Simulation summary

With DFT (PBEsol), we obtain for magnesium tin nitride (MgSnN2) [I-42d] a formation energy per atom of -0.4 eV/atom.
With GAM, we obtain for AlGa5P2As4 [R3] a formation energy per atom of -0.2 eV/atom.